| crystal | symmetry | functional | longitudinal wave velocity of the polycrystalline aggregate [km/s] | transverse wave speed cT in a polycrystalline solid [km/s] | Debye characteristic temperature from elastic data [K] |
|---|---|---|---|---|---|
| ZrTiMoCu | F4̄3m | PET-MAD-S 1.6 (machine-learned potential) | 5.252 | 2.731 | 358.7 |